{"formula": "orthorhombic PbPtO2", "sg": "Pccm", "xc": "r²SCAN+rVV10", "density [g/cm³]": 11.84, "energy above competing phases [meV/atom]": 73, "cohesive energy [eV/atom]": 4.60}
{"formula": "cubic Ru3Ge4Sb3", "sg": "Im-3m", "xc": "r²SCAN", "density [g/cm³]": 8.75, "energy above competing phases [meV/atom]": 102, "cohesive energy [eV/atom]": 4.35}
{"formula": "RbPO3", "sg": "P-421c", "xc": "r²SCAN", "density [g/cm³]": 3.35, "energy above competing phases [meV/atom]": 16, "cohesive energy [eV/atom]": 4.96}
{"formula": "TaRuBi", "sg": "F-43m", "xc": "r²SCAN+rVV10", "density [g/cm³]": 13.36, "energy above competing phases [meV/atom]": 229, "cohesive energy [eV/atom]": 5.87}